PBEsol on r2SCAN geometries run on molybdenum phosphide (space group No. 187), vacancy-assisted lanthanum migration, Mo sublattice, paired with V_Mo, rich limits at the elemental references or the onset of spontaneous vacancy formation, other compounds not considered (remark: the same calculation in r2SCAN missed its lab check; a structure wasn't relaxed in its final electronic state; a saddle isn't fully relaxed; an upper bound; diffusion in real samples may be far faster) finished: activation energy of diffusion with equilibrium vacancies, Mo-rich = 6.06 eV, activation energy of diffusion with equilibrium vacancies, P-rich = 4.53 eV